DFT results

Task: estimate the rev-vdW-DF2 result for Pt(C2H5)F5_ads on platinum (111).
Answer: shortest bond from adsorbate F to surface Pt 2.04 Å, Pt-C bond length within the adsorbate 2.05 Å, C-C bond length within the adsorbate 1.51 Å and longest Pt-F bond length within the adsorbate 2.28 Å